First-principles data

We ran DFT-PBEsol on the (100) theta-Al2O3 surface (slab thickness = 5.8 Å) (remark: doubtful: it includes the strain energy of another functional's geometry) and found that its surface energy is 0.7 J/m^2. When Al2O3 (phase not stated) is measured, the mean surface energy is 0.905 J/m² (polycrystal).
We ran DFT-r2SCAN on the (110) NbP surface in I4_1md, no. 109 (slab thickness = 7.0 Å) and found that its surface energy is 2.3 J/m^2.
We ran DFT-PBEsol on the (001) Ni3Ga4 surface in C2/m, no. 12 (slab thickness = 13.7 Å) and found that its surface energy is 1.3 J/m^2.
When the (100) surface of TiSe in Pnma (16.0 Å film) is calculated with DFT-PBE (remark: doubtful: it includes the strain energy of another functional's geometry), the surface energy is 1.4 J/m^2.
We ran DFT-PBEsol on the (110) Al2MnCu surface in P4/mmm, no. 123 (slab thickness = 6.0 Å) (remark: doubtful: it includes the strain energy of another functional's geometry) and found that its surface energy is 1.8 J/m^2.
We ran PET-OMat-S+D3(BJ) (machine-learned potential) on the (010) surface of MgZn3O4 in Amm2 (7.9 Å film) and found that its surface energy is 2.8 J/m^2.
We ran PET-OMat-S (machine-learned potential) on the (10-10) Ni2Ge surface in P6_3/mmc, no. 194 (slab thickness = 13.8 Å) and found that its surface energy is 1.6 J/m^2.
We ran DFT-PBE on the (001) Ti2NbCN2 surface in Immm, no. 71 (slab thickness = 9.1 Å) (remark: doubtful: it includes the strain energy of another functional's geometry) and found that its surface energy is 2.4 J/m^2.
When the (001) Au3Cd2 surface in C2/m, no. 12 (slab thickness = 4.7 Å) is calculated with revPBE (remark: doubtful: it includes the strain energy of another functional's geometry), the surface energy is 0.7 J/m^2.
When the (11-20) In2PAs surface in R-3m, no. 166 (slab thickness = 3.9 Å) is calculated with DFT (LDA) (remark: doubtful: it includes the strain energy of another functional's geometry), the surface energy is 0.7 J/m^2.
We ran DFT-r2SCAN on the (11-20) surface of TaNbC2 in P-6m2 (7.4 Å film) and found that its surface energy is 2.5 J/m^2.
We ran DFT-PBE on the (10-10) Pb2SSe surface in R-3m, no. 166 (slab thickness = 4.9 Å) (remark: doubtful: it includes the strain energy of another functional's geometry) and found that its surface energy is 0.3 J/m^2.
When the (11-20) surface of CaPbTe2 in R-3m (4.5 Å film) is calculated with PET-OMat-S (machine-learned potential), the surface energy is 0.3 J/m^2.
When the (110) elpasolite Cs2NaInCl6 surface (slab thickness = 14.8 Å) is calculated with DFT-PBE (remark: doubtful: it includes the strain energy of another functional's geometry), the surface energy is 0.2 J/m^2.
When the (10-10) α-Ta2C surface (slab thickness = 8.1 Å) is calculated with DFT-PBE, the surface energy is 3.6 J/m^2.
When the (001) α-SrSi2 surface (slab thickness = 6.5 Å) is calculated with DFT-PBEsol, the surface energy is 0.9 J/m^2.